Ir(111) with 1.0 Cl per nm² on its terrace, etch step *IrCl2 + *Cl → IrCl3(g) (the Ir is an adatom, and takes Cl from the terrace), 1.02 nm² cell | rev-vdW-DF2//r2SCAN+rVV10 (remark: not checked against measurements; a lower path may exist; other bonds change too; the open-shell product is less sure) | overall barrier (largest rise from any state to a later one, desorption included) 4.37 eV